Calculated properties

Calculations on an O atom (of a hydroxyl; neighbours Zn at 1.99 Å (which has 4 O), Zn at 2.04 Å (4 O), Zn at 2.07 Å (5 O); H at 0.999 Å; 1.0 Å from the defect) at interstitial H (charge +1; as a hydroxyl; nearest metals Zn at 2.3 Å, Zn at 2.4 Å, Zn at 2.6 Å, Zn at 2.7 Å and Zn at 2.8 Å) in amorphous In-Zn oxide (In:Zn = 1:5) with r²SCAN with a full core hole (remark: such values missed their lab check; a learned potential made the glass; includes a lasting rearrangement of the glass) yield a shift of the onset of the O K-edge absorption (relative to the same atom without the defect) of 1.50 eV and a shift of the centroid of the O K-edge absorption (relative to the same atom without the defect) of 1.14 eV.
Calculations on an O atom (neighbours Ga at 1.83 Å (which has 4 O), Ga at 1.86 Å (4 O), Ga at 1.94 Å (3 O); 3.0 Å from the defect) at an O vacancy (charge 0; the missing O was bonded to 1 In and 2 Ga; nearest metals Ga at 1.6 Å, Ga at 1.7 Å, In at 2.2 Å, In at 3.3 Å and Ga at 3.5 Å) in amorphous In-Ga oxide (In:Ga = 1:2) with r²SCAN with half a core hole (remark: such values missed their lab check; a learned potential made the glass) yield a shift of the onset of the O K-edge absorption (relative to the same atom without the defect) of -0.85 eV and a shift of the centroid of the O K-edge absorption (relative to the same atom without the defect) of -0.17 eV.
With r²SCAN with half a core hole, we obtain for an O atom (neighbours In at 2.10 Å (which has 5 O), In at 2.14 Å (5 O), In at 2.19 Å (5 O); 3.18 Å from the defect) at an O vacancy (charge +2; the missing O was bonded to 3 In; nearest metals In at 2.3 Å, In at 2.5 Å, In at 3.2 Å, In at 3.6 Å and In at 3.7 Å) in In-Zn-O in the amorphous phase (In:Zn at. ratio 5:1) (remark: such values missed their lab check; a learned potential made the glass; includes a lasting rearrangement of the glass) a shift of the onset of the O K-edge absorption (relative to the same atom without the defect) of -0.63 eV and a shift of the centroid of the O K-edge absorption (relative to the same atom without the defect) of 0.38 eV.
With r²SCAN with half a core hole, we obtain for an O atom (neighbours Ga at 1.96 Å (which has 4 O), Ga at 1.98 Å (4 O), Zn at 1.98 Å (4 O), Zn at 2.24 Å (4 O); 2.81 Å from the defect) at an O vacancy (charge +2; the missing O was bonded to 2 Ga and 2 Zn; nearest metals Zn at 2.1 Å, Ga at 2.5 Å, Zn at 2.5 Å, Ga at 3.3 Å and Ga at 3.3 Å) in amorphous In-Ga-Zn-O (In:Ga:Zn = 1:3:6) (remark: such values missed their lab check; a learned potential made the glass; includes a lasting rearrangement of the glass) a shift of the onset of the O K-edge absorption (relative to the same atom without the defect) of 0.06 eV and a shift of the centroid of the O K-edge absorption (relative to the same atom without the defect) of -0.28 eV.
Calculations on the O atom (of those within 4 Å) whose 1s level changes most at an O vacancy (charge 0) in Ga-Zn-O in the amorphous phase (Ga:Zn at. ratio 1:2) with r²SCAN with a full core hole (remark: such values missed their lab check; a learned potential made the glass; some sites include a lasting rearrangement of the glass) yield a shift of the onset of the O K-edge absorption (relative to the same atom without the defect, highest of 28 sites) of 0.42 eV, a scatter (1σ) of the shift of the onset of the O K-edge absorption (over 28 sites) of 0.33 eV, a shift of the onset of the O K-edge absorption (relative to the same atom without the defect, mean over the 6 sites where it's bonded to 2 Ga and 1 Zn) of -0.40 eV, a shift of the onset of the O K-edge absorption (relative to the same atom without the defect, mean over the 5 sites where it's bonded to 1 Ga and 2 Zn) of -0.32 eV, a shift of the onset of the O K-edge absorption (relative to the same atom without the defect, mean over the 5 sites where it's bonded to 1 Ga and 3 Zn) of -0.53 eV and a shift of the onset of the O K-edge absorption (relative to the same atom without the defect, mean over the 8 sites where it's bonded to 4 Zn) of -0.15 eV.
With LAK with a full core hole on r²SCAN geometries, we obtain for an O atom (neighbours In at 2.07 Å (which has 5 O), In at 2.21 Å (6 O), In at 2.26 Å (6 O), In at 2.51 Å (5 O); 2.67 Å from the defect) at an O vacancy (charge 0; the missing O was bonded to 4 In; nearest metals In at 1.4 Å, In at 2.0 Å, In at 2.4 Å, In at 2.5 Å and Zn at 3.3 Å) in In-Zn-O in the amorphous phase (In:Zn at. ratio 1:1) (remark: such values missed their lab check; a learned potential made the glass) a shift of the onset of the O K-edge absorption (relative to the same atom without the defect) of -0.40 eV and a shift of the centroid of the O K-edge absorption (relative to the same atom without the defect) of -0.01 eV.
With r²SCAN with half a core hole, we obtain for an O atom (of a hydroxyl; neighbours Zn at 2.05 Å (which has 4 O), In at 2.20 Å (6 O), In at 2.50 Å (6 O); H at 0.970 Å; 0.97 Å from the defect) at interstitial H (charge +1; as a hydroxyl; nearest metals Zn at 2.4 Å, In at 2.5 Å, Zn at 2.7 Å, In at 2.7 Å and Ga at 3.0 Å) in amorphous In-Ga-Zn-O (In:Ga:Zn = 2:1:3) (remark: such values missed their lab check; a learned potential made the glass; includes a lasting rearrangement of the glass) a shift of the onset of the O K-edge absorption (relative to the same atom without the defect) of 1.85 eV and a shift of the centroid of the O K-edge absorption (relative to the same atom without the defect) of 1.11 eV.
Calculations on an O atom (neighbours Zn at 1.82 Å (which has 3 O), In at 2.10 Å (5 O), In at 2.23 Å (5 O); 3.91 Å from the defect) at an O vacancy (charge 0; the missing O was bonded to 3 In and 1 Ga; nearest metals In at 2.0 Å, Ga at 2.0 Å, In at 2.2 Å, In at 2.5 Å and Zn at 3.5 Å) in a-InGaZnO₄ (low density, 4.75 g/cc) with r²SCAN with a full core hole (remark: such values missed their lab check; a learned potential made the glass) yield a shift of the onset of the O K-edge absorption (relative to the same atom without the defect) of -0.45 eV and a shift of the centroid of the O K-edge absorption (relative to the same atom without the defect) of -0.09 eV.
With r²SCAN with a full core hole, we obtain for an O atom (of a hydroxyl; neighbours Ga at 1.88 Å (which has 5 O), Zn at 1.96 Å (4 O); H at 1.002 Å; 1.0 Å from the defect) at interstitial H (charge +1; as a hydroxyl; nearest metals Zn at 2.3 Å, Ga at 2.3 Å, Zn at 2.8 Å, Ga at 2.9 Å and Ga at 3.0 Å) in amorphous In-Ga-Zn-O (In:Ga:Zn = 1:3:2) (remark: such values missed their lab check; a learned potential made the glass; includes a lasting rearrangement of the glass) a shift of the onset of the O K-edge absorption (relative to the same atom without the defect) of 1.13 eV and a shift of the centroid of the O K-edge absorption (relative to the same atom without the defect) of 0.76 eV.
Calculations on an O atom (of a hydroxyl; neighbours Ga at 1.84 Å (which has 4 O), Ga at 1.89 Å (5 O); H at 1.044 Å; 1.04 Å from the defect) at interstitial H (charge +1; as a hydroxyl; nearest metals Ga at 2.3 Å, Ga at 2.4 Å, Zn at 2.4 Å, Ga at 2.7 Å and Ga at 2.8 Å) in amorphous Ga-Zn oxide (Ga:Zn = 5:1) with LAK with a full core hole on r²SCAN geometries (remark: such values missed their lab check; a learned potential made the glass) yield a shift of the onset of the O K-edge absorption (relative to the same atom without the defect) of 1.61 eV and a shift of the centroid of the O K-edge absorption (relative to the same atom without the defect) of 1.48 eV.
With r²SCAN with half a core hole, we obtain for an O atom (of a hydroxyl; neighbours Ga at 1.90 Å (which has 4 O), Ga at 2.06 Å (5 O); H at 0.977 Å; 0.98 Å from the defect) at interstitial H (charge +1; as a hydroxyl; nearest metals Ga at 2.4 Å, Ga at 2.6 Å, Ga at 2.9 Å, Ga at 2.9 Å and In at 3.1 Å) in amorphous In-Ga oxide (In:Ga = 1:5) (remark: such values missed their lab check; a learned potential made the glass; includes a lasting rearrangement of the glass) a shift of the onset of the O K-edge absorption (relative to the same atom without the defect) of 2.06 eV and a shift of the centroid of the O K-edge absorption (relative to the same atom without the defect) of 1.59 eV.
Calculations on an O atom (of a hydroxyl; neighbours In at 2.16 Å (which has 6 O), In at 2.22 Å (5 O), In at 2.46 Å (6 O); H at 0.970 Å; 0.97 Å from the defect) at interstitial H (charge +1; as a hydroxyl; nearest metals In at 2.5 Å, In at 2.6 Å, In at 2.6 Å, In at 2.8 Å and In at 3.1 Å) in amorphous In-Ga-Zn-O (In:Ga:Zn = 10:1:1) with r²SCAN with a full core hole (remark: such values missed their lab check; a learned potential made the glass; includes a lasting rearrangement of the glass) yield a shift of the onset of the O K-edge absorption (relative to the same atom without the defect) of 1.67 eV and a shift of the centroid of the O K-edge absorption (relative to the same atom without the defect) of 0.77 eV.
Calculations on an O atom (neighbours Ga at 1.84 Å (which has 4 O), In at 2.08 Å (5 O), In at 2.14 Å (5 O); 3.66 Å from the defect) at an O vacancy (charge +2; the missing O was bonded to 1 In and 2 Ga; nearest metals Ga at 1.7 Å, Ga at 1.8 Å, In at 2.1 Å, Ga at 2.9 Å and Ga at 3.2 Å) in In-Ga-O in the amorphous phase (In:Ga at. ratio 1:1) with r²SCAN with a full core hole (remark: such values missed their lab check; a learned potential made the glass; includes a lasting rearrangement of the glass) yield a shift of the onset of the O K-edge absorption (relative to the same atom without the defect) of 0.61 eV and a shift of the centroid of the O K-edge absorption (relative to the same atom without the defect) of -0.22 eV.
Calculations on a hydroxyl's O at interstitial H (charge +1) in amorphous In-Ga-Zn-O (In:Ga:Zn = 1:4:1) with LAK with a full core hole on r²SCAN geometries (remark: such values missed their lab check; a learned potential made the glass; some sites include a lasting rearrangement of the glass) yield a shift of the onset of the O K-edge absorption (relative to the same atom without the defect, mean over the 6 sites where it's bonded to 1 In and 1 Ga) of 2.02 eV, a shift of the onset of the O K-edge absorption (relative to the same atom without the defect, mean over the 3 sites where it's bonded to 1 In and 2 Ga) of 1.91 eV, a shift of the onset of the O K-edge absorption (relative to the same atom without the defect, mean over the 4 sites where it's bonded to 1 In, 1 Ga and 1 Zn) of 2.02 eV, a shift of the centroid of the O K-edge absorption (relative to the same atom without the defect, mean over 32 sites) of 0.90 eV, a shift of the centroid of the O K-edge absorption (relative to the same atom without the defect, lowest of 32 sites) of 0.24 eV and a shift of the centroid of the O K-edge absorption (relative to the same atom without the defect, highest of 32 sites) of 1.55 eV.
Calculations on an O atom (neighbours Ga at 1.96 Å (which has 5 O), Zn at 2.06 Å (5 O), In at 2.11 Å (5 O), In at 2.32 Å (5 O); 2.42 Å from the defect) at an O vacancy (charge +2; the missing O was bonded to 2 In, 1 Ga and 1 Zn; nearest metals In at 2.1 Å, Ga at 2.2 Å, In at 2.3 Å, Zn at 2.6 Å and In at 3.2 Å) in amorphous In-Ga-Zn-O (In:Ga:Zn = 2:3:1) with r²SCAN with half a core hole (remark: such values missed their lab check; a learned potential made the glass) yield a shift of the onset of the O K-edge absorption (relative to the same atom without the defect) of -0.19 eV and a shift of the centroid of the O K-edge absorption (relative to the same atom without the defect) of -0.38 eV.
Calculations on an O atom (neighbours In at 2.19 Å (which has 5 O), In at 2.25 Å (5 O), In at 2.29 Å (5 O), In at 2.32 Å (6 O); 1.68 Å from the defect) at an O vacancy (charge +2; the missing O was bonded to 4 In; nearest metals In at 2.0 Å, In at 2.3 Å, In at 2.5 Å, In at 2.6 Å and In at 3.1 Å) in amorphous In-Ga-Zn-O (In:Ga:Zn = 4:1:1) with LAK with a full core hole on r²SCAN geometries (remark: such values missed their lab check; a learned potential made the glass; includes a lasting rearrangement of the glass) yield a shift of the onset of the O K-edge absorption (relative to the same atom without the defect) of -0.43 eV and a shift of the centroid of the O K-edge absorption (relative to the same atom without the defect) of -0.59 eV.